DFT results

| Compound | Case | Theory | Hirshfeld spin population on the F atom | Hirshfeld spin population on the Cl atom |
|---|---|---|---|---|
| gaseous MoOFCl⁻ | doublet, anion of: chlorofluorooxomolybdenum | ωB97X-D3(BJ) | 0.04 | 0.07 |